Simulation summary

compound; space group; functional; result
AuNiSb2; P-3m1, no. 164; r²SCAN+rVV10; calculated band gap 0.00 eV
BaAg2InSn; I-4m2, no. 119; r2SCAN; "density 7.225 g/cm³; mean distance to the nearest neighbour 2.993 Å; mean distance from the Ag site to its 5 nearest neighbours 2.853 Å"